Q: What does r2SCAN give for Nb2TiHfSr4O12 (#139)?
A: The D(E) averaged from about 0.4 eV below to about 0.4 eV above E_F is 0.205 states/eV per atom.

Task: estimate the r2SCAN result for Ni2LaP2 (#139).
Answer: D(E) averaged from about 0.4 eV below to about 0.4 eV above E_F 0.431 states/eV per atom

Q: What does r2SCAN give for TaNbSi2 (#25)?
A: The D(E) averaged from about 0.4 eV below to about 0.4 eV above E_F is 0.362 states/eV per atom.

Q: What does LDA give for Al5Ta3 (#47)?
A: The D(E) averaged from about 0.4 eV below to about 0.4 eV above E_F is 0.504 states/eV per atom.